Simulation summary

Within r2SCAN meta-GGA, CrIr3 (Pm-3m) is found to have a bulk modulus of 315 GPa.